Computed values

Compound & Case & Theory & Height of the niobium atom over the uppermost atoms of the pristine surface [angstrom] & Distance of Nb from the ideal lattice position [angstrom] & Shortest Nb–Si distance [angstrom] & Shortest Nb–Ti distance [angstrom] & Bader effective charge of Nb [e] & Δr$_{max}$ (host atoms) [angstrom] \\
\hline
Nb_Ti in TiSi$_{2}$(131) (C54 phase, Si/Ti termination, site depth 0.6 Å) & axis convention a < b < c & rev-vdW-DF2 & -0.63 & 0.02 & 2.55 & 3.16 & 0.70 & 0.06 \\